Q: What does r2SCAN+rVV10 give for YScC [P3m1]?
A: The DOS at the Fermi level is 0.49 per eV per atom and the band value of the electronic specific heat coefficient is 3.45 mJ/(mol K²).